DFT results

We ran PET-MAD-S 1.6 (machine-learned potential) on a neutral Ge-site vacancy in BaSrGe2O6 in P4/mmm (40-atom cell, chemical potentials of the pure elements) and found that its formation energy E_f is 8.90 eV. When a neutral N-on-C antisite in Nb3MoCN2 in I4mm (35-atom cell, from the pure elements) is calculated with PET-MAD-S 1.6 (machine-learned potential), the formation energy E_f is -1.26 eV. When a neutral Cd-site vacancy in PbCdSeTe in R3m (28-atom cell, chemical potentials of the pure elements) is calculated with LDA (remark: doubtful: it includes the strain energy of another functional's geometry), the formation energy E_f is 1.59 eV. When a neutral Al-site vacancy in CuAlSiSe4 in I-4 (35-atom cell, chemical potentials of the pure elements) is calculated with PET-OMat-S (machine-learned potential), the formation energy E_f is 3.53 eV. We ran PBE on a neutral Pt-on-Co antisite (next to 8 Al, 1 Co and 1 Rh) in RhPtCo3Al10 in Pm (30-atom cell, from the pure elements) (remark: doubtful: it includes the strain energy of another functional's geometry) and found that its formation energy E_f is -0.44 eV. We ran PBE on a neutral Y-site vacancy in yttrium scandium aluminum nitride Y2ScAlN4 in R-3m (32-atom cell, chemical potentials of the pure elements) and found that its formation energy E_f is 7.91 eV. We ran LDA on a neutral Si-site vacancy in ordered Ge1.5Si1.5N4 in R3 (28-atom cell, chemical potentials of the pure elements) (remark: doubtful: it includes the strain energy of another functional's geometry) and found that its formation energy E_f is 10.63 eV. We ran PBEsol on a neutral Hg-site vacancy in ordered Hg0.5Zn0.5O in R3m (28-atom cell, chemical potentials of the pure elements) and found that its formation energy E_f is 2.72 eV. We ran MACE-MPA-0 (machine-learned potential) on a neutral P antisite on the As site in Sc2AsPO8 in I-4m2 (48-atom cell, chemical potentials of the pure elements) and found that its formation energy E_f is -3.97 eV. We ran SevenNet-0 (machine-learned potential) on a neutral Li-on-Se antisite in Li8SeS3 in Pm-3m (48-atom cell, from the pure elements) and found that its formation energy E_f is 4.63 eV. When the neutral Ta self-interstitial in tantalum ruthenium antimonide TaRuSb in F-43m (24-atom cell, chemical potentials of the pure elements) is calculated with r2SCAN, the formation energy E_f is 2.98 eV. We ran PBE on a neutral Al-site vacancy in Ti-Ni-Al compound TiNi2Al in Fm-3m (32-atom cell, chemical potentials of the pure elements) and found that its formation energy E_f is 3.23 eV.